DFT results

| compound | space group | case | method | remark | result |
|---|---|---|---|---|---|
| europium orthovanadate (EuVO$_4$) | - | (001) surface slab, ~11 Å thick, outermost O replaced by Se | HSE06 | doubtful: the run may have ended in a false, metastable or unconverged electronic or spin state | largest spin moment on one atom 6.396 μB |
| Sr$_4$Ag | #43 | (110)-oriented surface, film thickness 10.4 Å | MS-PBEl | doubtful: it includes the strain energy of another functional's geometry | surface energy 0.4 J/m2 |
| BaCaZnP$_2$ | #36 | (100)-oriented surface, film thickness 4.2 Å | PBEsol | - | electron affinity 1.5 eV |
| Ti$_2$Ru$_2$NiAl | #156 | neutral antisite Al on the Ti sublattice (next to 3 Al, 3 Ni, 5 Ru and 3 Ti), calculated in a cell of 36 atoms | r²SCAN | - | mean outward shift of the defect site's first shell of neighbours -0.007 Å; largest shift of a host atom 0.027 Å |
| Bi$_2$Sb$_2$Ga$_2$Te$_9$ | #12 | 2D form, 1 monolayer | HSE06 | doubtful: this k-mesh is coarse for a metal | electron affinity 4.4 eV |
| Ga3AlN3P | Pm | neutral Ga vacancy (site 1 of 3), 32-atom cell | r2SCAN+rVV10 | doubtful: the moment doesn't fit the electron count, so bands are partly filled on this k-mesh | calculated widest gap near the Fermi level 0.216 eV; calculated gap between filled and empty levels 0.000 eV |
| MgCd2HgS4 | Pm | neutral Hg interstitial, 32-atom cell | r²SCAN | - | largest shift of a host atom 1.555 Å |
| manganese pyrovanadate (Mn$_2$V$_2$O$_7$) | #2 | neutral O vacancy (4-fold site), relative to the pure elements, supercell of 66 atoms | HSE06 | doubtful: it includes the strain energy of another functional's geometry | defect formation energy 3.4 eV |
| KLiTlSb | R3m | (11-20) surface, 4.7 Å film | HSE12 | - | electron affinity 2.6 eV |
| PtPd$_8$Sn$_2$ | #71 | (001)-oriented surface, film thickness 17.8 Å | HISS | - | work function 4.9 eV |
| c-Zr3N4 | I-43d | Re substituting for Zr, 1 in 12 | HSE06 | doubtful: it includes the strain energy of another functional's geometry | substitution energy 5.9 eV |
| U$_2$RuC$_2$ | #139 | - | PBEsol+SOC | - | net moment 0.0 μB/atom |
| Co$_2$TlSe$_2$ | #139 | (101)-oriented surface, film thickness 3.6 Å | LDA | doubtful | largest spin moment on one atom 0.001 μB |
| CdPSe$_2$S | #12 | 2D form, layer count 2 | HSE06+D3 | - | electron affinity 3.9 eV |
| NdTeCl | - | (001) surface slab, ~8 Å thick, outermost Te replaced by S | PBEsol+SOC | - | net moment 1.0 μB/atom |
| Mg$_2$TiIr$_5$B$_2$ | #127 | - | r²SCAN | doubtful | density of states within about 0.4 eV of the Fermi level 0.211 states/eV per atom |